DFT results

When Hg substituting for Zn in Zn3Si3WO12 [R3] (1 in 6) is calculated with SCAN0, the calculated max. energy gap near EF is 5.681 eV and the calculated gap between the highest occupied and lowest unoccupied levels is 5.681 eV.